First-principles data

We ran OFR2 on Fe5Si (iron silicide) (space group P-62m, No. 189) (+1% biaxial strain in the (0001) plane, other dimensions held) and found that its density of states within about 0.2 eV of the Fermi level is 1.365 states/eV per atom, its spin polarisation near the Fermi level is 17.14 % and its largest spin moment on one atom is 1.563 μB.
We ran r2SCAN on PuO (plutonium oxide) (space group R-3m, No. 166) (remark: doubtful: it includes the strain energy of another functional's geometry) and found that its formation energy is -2.99 eV/atom.
When intermetallic PdAu5Ag4 (space group Cmmm, No. 65) is calculated with vdW-DF3-opt2, the density of states within about 0.2 eV of the Fermi level is 0.267 states/eV per atom.
When Ba3SrAu2O (barium strontium gold oxide) (space group C2/m, No. 12) (-0.5% uniaxial strain along [010]) is calculated with r2SCAN, the longest distance from Sr to its first shell of neighbours is 2.495 Å and the mean transverse strain is 0.160 %.
When YbMnSb2 (ytterbium manganese antimonide) (space group P4/nmm, No. 129) (spins up-down-up-down) is calculated with PBEsol, the mean distance to the nearest neighbour is 2.859 Å.
When Fr2PdF6 (francium palladium fluoride) (space group Fm-3m, No. 225) is calculated with PET-MAD-S 1.6 (machine-learned potential), the bulk modulus is 34 GPa.
When C4H5NO3 (space group P212121, No. 19) (at 4 GPa) is calculated with evGW0@r²SCAN, the calculated band gap is 7.43 eV.
We ran HSE06 on ZrV3N4 (space group Cmmm) (remark: doubtful) and found that its magnetic moment is 0.27 μB/atom.